Crystal & System & Theory & Remark & sum of Al atomic spin populations [electrons] & sum of C atomic spin populations [electrons] & sum of O atomic spin populations [electrons] \\
\hline
alpha-Al₂O₃ & C_Al–Oᵢ pair, charge 0, spin 1/2, about C1 symmetry & DD-PBE0 on HSE06 geometries & this charge is never the stable one & -0.01 & 0.05 & 0.96 \\